Computed values

PBE+D3(BJ) run on ordered WSe1.75S0.25 [Cm], -1% biaxial strain in the (001) plane finished: volume = 19.2 Å³/atom